Computed values

| crystal | symmetry | functional | bulk modulus [GPa] |
|---|---|---|---|
| Ca3Tl2Cd | P-3m1 | DFT (LDA) | 43 |
| K3IO | Pm-3m | DFT-PBEsol | 21 |